formula & space group & theory & remark & result \\
\hline
Fd3̄m YRh₂(100) grown on I4₁/a CaMoO₄(001) & - & r2SCAN+rVV10 & this method failed a lab check: work of separation & interfacial work of separation 1.75 J/m² \\
Fm3̄m Al(110) on P4mm PbTiO₃(100) & - & r2SCAN+rVV10 with HSE06 band edges & this method failed a lab check: a barrier's change between two metals on one substrate & n-type barrier height 0.361 eV; p-type barrier height 2.50 eV \\
Pm3̄m ZrRu(110) grown on Fm3̄m TaC(100) & - & r2SCAN+rVV10 & - & interfacial work of separation 3.43 J/m²; minimum distance across the interface d_min 2.21 Å; ΔΦ (ZrRu relative to TaC) 0.639 eV \\
interface between MnSi and AlSb(001) & - & r2SCAN with HSE06 band edges & this method failed a lab check: a barrier's change between two contacts on one III–V crystal; this method failed a lab check: a barrier's change between two nitrides or other such compounds on Si or Ge & n-type barrier height 0.824 eV; p-type barrier height 0.747 eV \\
Fm3̄m Cu(100) on Cmmm CdUO₄(010) & - & r2SCAN+rVV10 with HSE06 band edges & this method failed a lab check: a barrier's change between two metals on one substrate & n-type barrier height 0.794 eV; p-type barrier height 2.71 eV \\
I4̄2d AgAlTe₂(101) grown on F4̄3m ZnSe(110) & - & r2SCAN+rVV10 & - & interfacial work of separation 0.223 J/m²; minimum distance across the interface d_min 2.45 Å; interfacial dipole energy 0.0399 eV \\
LaOBr/MoSi₂N₄ vdW heterojunction & - & r2SCAN+rVV10 with HSE06 band edges & this method failed a lab check: barrier for holes & valence band offset E_v(MoSi₂N₄) − E_v(LaOBr) 1.94 eV \\
BaY₂Si₂O₇F₂ & P1̄ & r2SCAN & - & mass per unit volume 4.63 g/cm^3; decomposition energy ΔE_d (compound minus competing phases) -6 meV/atom; cohesive energy 6.59 eV per atom \\